DFT results

At the vdW-DF2 level, a neutral Hf vacancy (site 2 of 2) in Hf2ZrTiS8 [P2/m] (24-atom cell) (remark: doubtful: the moment doesn't fit the electron count, so bands are partly filled on this k-mesh) shows a computed gap between filled and empty levels of 0.000 eV.